Calculated properties

Q: What does DFT (PBEsol) give for AgBiSeTe (No. 160) ((11-20)-plane biaxial strain: +1.2%) (remark: doubtful: the k-points may have missed a band edge, or a crossing of bands)?
A: The electron effective mass m* is 0.38 m_0.

Q: What does HSE06@PBE give for ordered ZnTe₀.₇₅S₀.₂₅ (No. 215) ((001)-plane biaxial strain: -1.6%)?
A: The theoretical direct gap Eg,dir is 1.947 eV.